[GLLB-SC] NASICON-type CsHf2(PO4)3: band gap calculated with the GLLB-SC functional = 8.69 eV